DFT results

Formula; Symmetry; Method; Volume per atom [Å³/atom]
Al3CuPr; I4mm; DFT (r2SCAN); 19.1
F6NiPb2; P42/ncm; r²SCAN+U; 13.8
Nb2O7Sn2; I-42d; DFT (r2SCAN); 13.7
Ge2NbOF7; Pc; r²SCAN+rVV10; 16.6
Ca4YSb3; P-31m; DFT (r2SCAN); 30.4
In2Na2Pb3Th; Imm2; r²SCAN+rVV10; 27.3
Li4Sb; I4/m; r²SCAN+rVV10; 17.9
Mg3FeGeO6; C2; hybrid DFT (HSE06); 10.0
O17Se2U2V2; P-1; r²SCAN+rVV10; 14.9
Cu2O3; Fdd2; r²SCAN+U+rVV10; 9.7
C8Lu6Nb3; P1; DFT (r2SCAN); 14.3
K2N3O6Zr6; P-31m; DFT (r2SCAN); 14.3